Simulation summary

We ran DFT-HSE06 on the fluorine-zirconium pair (F_O–Zr_Hf) in monoclinic HfO₂ (net charge 0, electron spin 1/2, host O site with 3 bonds to Hf averaging 2.08 Å, symmetry close to C1) and found that its integrated spin density summed over all F sites is 0.05 electrons, its integrated spin density summed over all Hf sites is 0.16 electrons, its integrated spin density summed over all O sites is 0.25 electrons and its integrated spin density summed over all Zr sites is 0.53 electrons.

We ran DD-PBE0 on HSE06 geometries on the fluorine-hafnium pair (F_O–Hf_Zr) in m-ZrO₂ (net charge 0, electron spin 1/2, host O site with 3 bonds to Zr averaging 2.09 Å, symmetry close to C1) and found that its integrated spin density summed over all F sites is 0.04 electrons, its integrated spin density summed over all Hf sites is 0.00 electrons, its integrated spin density summed over all O sites is 0.26 electrons and its integrated spin density summed over all Zr sites is 0.69 electrons.

We ran DFT-HSE06 on the fluorine-vacancy pair (F_O–V_O) in rutile GeO₂ (space group P4₂/mnm, No. 136) (0 charge state, S = 1/2, near-C2v symmetry) and found that its integrated spin density summed over all F sites is 0.03 electrons, its integrated spin density summed over all Ge sites is 0.58 electrons and its integrated spin density summed over all O sites is 0.39 electrons.

We ran PBEsol on HSE06 geometries on the fluorine-vacancy pair (F_O–V_Zr) in O4 Si1 Zr1 (space group I4₁/amd, No. 141) (q = 0, S = 1/2, approximately C1 symmetry) (remark: this charge is never the stable one) and found that its integrated spin density summed over all F sites is 0.00 electrons, its integrated spin density summed over all O sites is 1.02 electrons, its integrated spin density summed over all Si sites is -0.01 electrons and its integrated spin density summed over all Zr sites is -0.01 electrons.

We ran PBEsol on HSE06 geometries on the fluorine-manganese pair (F_N–Mn_Ga) in wurtzite GaN (net charge +2, S = 2 spin state, roughly Cs-symmetric) and found that its integrated spin density summed over all F sites is 0.07 electrons, its integrated spin density summed over all Ga sites is 0.13 electrons, its integrated spin density summed over all Mn sites is 3.60 electrons and its integrated spin density summed over all N sites is 0.20 electrons.

We ran DD-PBE0 on HSE06 geometries on F on O's site next to F on O's site in rutile TiO2 (space group P42/mnm) (charge 0, spin 1, about C2 symmetry) and found that its integrated spin density summed over all F sites is 0.00 electrons, its integrated spin density summed over all O sites is 0.06 electrons and its integrated spin density summed over all Ti sites is 1.94 electrons.